Calculated properties

| formula | space group | case | functional | remark | Co 2p BE shift referenced to the cobalt-on-aluminum defect with charge 0 [eV] | initial-state contribution to the Co 2p core-level shift relative to substitutional Co on the Al site in charge state 0 [eV] | final-state contribution to the Co 2p core-level shift relative to Co on the Al site in charge state 0 [eV] |
|---|---|---|---|---|---|---|---|
| alpha-Al2O3 | R-3c | interstitial Co, charge -1, atom: Co with 3 O at 1.83 to 2.24 Å and 4 Al at 2.07 to 2.32 Å, part of the defect | r2SCAN ΔSCF | such values missed their lab check, which had only other elements | -7.84 | -7.30 | -0.54 |